When wurtzite GaN with Ca on 16.7% of the cation sites and Si on 16.7% of the cation sites ((0001) film at 0% biaxial strain, one quasi-random Ga32Ca8Si8N48 cell, uniform polarization reversal through the layered hexagonal structure) is calculated with GGA-PBEsol (remark: the same calculation in r2SCAN+rVV10 missed its lab check; real films switch at far lower fields), the intrinsic coercive field from the maximum slope of the switching path, forward is 41.0 MV/cm and the intrinsic coercive field from the maximum slope of the switching path, backward is 44.4 MV/cm.

We ran r²SCAN on a Zn atom (bonded to 5 O; 3.62 Å from the defect) at interstitial H (charge +1; as a hydroxyl; nearest metals Ga at 2.5 Å, Ga at 2.6 Å, Ga at 2.7 Å, Zn at 2.9 Å and Ga at 2.9 Å) in amorphous Ga-Zn oxide (Ga:Zn = 2:1) (remark: such values missed their lab check; a learned potential made the glass; includes a lasting rearrangement of the glass; the sign means little, as η is near 1) and found that its electric quadrupole interaction constant C_Q(⁶⁷Zn) is -25.2 MHz and its asymmetry parameter η of the electric field gradient tensor is 0.99.

When a Si dopant on an Y site neighboring a Ca dopant on an Y site (SiY–CaY) in C-type Y2O3 (charge +1, C1 symmetry, local vibrational mode: the 2nd highest of 4, mainly a stretch of O-Si) is calculated with RPBE at r²SCAN's lattice (remark: its lab check passed, but had no case like this), the harmonic wavenumber is 747 1/cm.

When an extra W atom in amorphous SiO2 (charge +1, mean over cells) is calculated with r²SCAN (remark: this method missed its lab check; a learned potential made the glass; an electronic state is unsure), the diffusion barrier for 10 Å of travel starting at the global-minimum site is 2.12 eV.

We ran optB88-vdW on rev-vdW-DF2 geometries on an ordered monolayer of the sulfonic acid C10H5F17O3S (R-SO3H → RSO3* + H*, R = 1H,1H,2H,2H-perfluorodecyl, H* on a surface anion) on bare AlN(10-10) (2.59 molecules per nm², 2 per cell) (remark: this kind of calculation missed its lab check; such changes were mostly too negative) and found that its ΔΦ (vacuum level shift, no band bending) is 0.23 eV.

We ran transition-state theory on PBEsol on a single Sb_ad on Si(111) with all top-layer Si atoms singly Cl-terminated (remark: the same calculation in r2SCAN+rVV10 missed its lab check on barriers; a barrier under about 0.01 eV isn't resolved; the adatom is metastable, as it's lower once it enters or rearranges the surface; the prefactor is assumed, and may be tenfold off; only a scale, as the barrier is under 3 kT) and found that its site-to-site jump frequency per path along the easiest direction at 25 °C is 4.7e+12 s⁻¹, its site-to-site jump frequency per path along the easiest direction at 100 °C is 6.3e+12 s⁻¹, its site-to-site jump frequency per path along the easiest direction at 250 °C is 9.3e+12 s⁻¹ and its site-to-site jump frequency per path along the easiest direction at 400 °C is 1.2e+13 s⁻¹.

When the reaction H* + H* → H2(g) (recombinative desorption) at two bonded surface atoms (Ga-H and N-H) on otherwise clean GaN(10-10) containing one Si in the nearest equivalent top site not bonded to the site (1.32 nm² surface cell) is calculated with ωB97M-V//r²SCAN+rVV10 (remark: not checked against measurements), the reaction energy ΔEr to the isolated products is 2.02 eV, the ΔE_rxn (adsorbed products, before desorption) is 1.83 eV and the desorption energy of the gaseous product is 0.19 eV.

When the aqueous cleavage of the Zr-O bond of Zr(OSiH3)2(OH)-OSiH3 (a cluster model of a silicate of Zr) by OH⁻ (3 further explicit waters, etchant at 1 mol/L, hydrolysis) is calculated with r²SCAN-D4/SMD//B3LYP-D4 (remark: this method missed its lab check; includes the metal's uptake of water; the metal may hold too few waters; forms with a further bridge, which can be much lower, were left out), the reactant-complex free energy at 25 °C, referenced to the free reactants is -65.7 kJ mol⁻¹ and the relative Gibbs energy of the post-reaction complex (25 °C, separated reactants as zero) is -41.5 kJ mol⁻¹.

When an In atom (neighbours O at 2.12, 2.13, 2.14, 2.16, 2.19 and 2.24 Å; nearest metal Zn at 3.05 Å; 2.8 Å from the defect) at interstitial H (charge +1; as a hydroxyl; nearest metals Ga at 2.3 Å, In at 2.5 Å, Zn at 2.5 Å, In at 2.8 Å and In at 3.4 Å) in InGaZnO4 in the amorphous phase is calculated with LAK ΔSCF on r²SCAN geometries (remark: not checked against measurements; a learned potential made the glass; includes a lasting rearrangement of the glass; without the cell's charged background, about 0.2 eV higher per unit of positive charge), the In 3d core-level binding energy shift relative to the In average in the defect-free film is -0.63 eV.

When Sn-doped cubic BN (F-43m) with 6.25% of the B sites substituted (5.3×10²¹ cm⁻³) (neutral dopants in a periodic supercell, undoped r2SCAN lattice parameters, without SOC) is calculated with r²SCAN (remark: not checked against measurements), the number of conduction electrons per impurity atom is 1.

We ran r²SCAN on self-trapped holes (a peroxide at charge +2) in amorphous In-Ga-Zn oxide (In:Ga:Zn = 4:1:1) (on atoms within a few Å of an O site at the top of the valence band, originally bonded to Ga at 1.83 Å, Zn at 1.94 Å, Zn at 2.10 Å, In at 2.17 Å, Fermi level at the conduction band minimum, against the perfect film) (remark: a learned potential made the glass; not checked against measurements, and a related check on crystals missed; a single hole may be bound too weakly; one site in one model; the holes would rather be in the valence band) and found that its defect formation energy E^f[X^q] for q = +1 is 1.32 eV.

We ran GGA-PBEsol on wurtzite-structure AlN containing 25 at.% strontium and 25 at.% tin relative to total cations (zero external stress, single Al24Sr12Sn12N48 SQS cell, concerted ferroelectric switching via layered hexagonal geometry) (remark: not checked against measurements) and found that its polarisation switching barrier is 240.0 meV per formula unit and its ΔE(reversed − initial), same dopant site occupancy is -5.7 meV per formula unit.